First-principles data

[B3LYP-D4/C-PCM with 12 explicit outer waters] [Zr(H3SiO4)(OH)3(H2O)2](aq), octahedral, singlet, ligand bound by 1 O, protonated at O ×3; ligand, in any protonation state: silicate: mean zirconium–ligand oxygen bond length = 2.052 Å, average Zr–OH bond length = 2.043 Å, mean Zr–O(water) bond distance = 2.313 Å, total number of HBs donated to the outer solvating waters = 7, nHB accepted from outer-shell waters = 6